r2SCAN molecular dynamics gives one impact of a neutral 6.8 eV Xe atom on clean Pt(111) (incident at 30° from the normal, on a line that passes 1.75 Å from Pt at the top and 1.50 Å from Pt at the top, slab at 0 K) (remark: not checked against measurements; one trajectory, not a mean) a reflected Xe kinetic energy of 2.88 eV, a reflected Xe energy as a percentage of its incident energy of 42.4 %, a Xe reflection angle (from the surface normal) of 49 degrees and a scattering angle of reflected Xe relative to the incident direction of 101 degrees.